{"compound": "MoVSe2Te2", "space_group": "Pm, #6", "system": "2D sheet, 2 layers", "method": "HSE06 hybrid DFT", "magnetic moment per atom [μB per atom]": 0.17}
{"compound": "LiFeO3", "space_group": "Pnna", "system": "(100) surface, 4.8 Å film", "method": "GGA-PBEsol", "remark": "not the ground state", "magnetic moment per atom [μB per atom]": 0.47}
{"compound": "La2MnNiO6", "space_group": "P21/c", "system": "(010) surface, 10.8 Å film", "method": "r2SCAN+rVV10", "magnetic moment per atom [μB per atom]": 0.50}
{"compound": "TiW2Mn", "system": "slab model of the (110) surface, about 9 Å thick, with Hf for the outermost Ti", "method": "GGA-PBEsol", "magnetic moment per atom [μB per atom]": 0.19}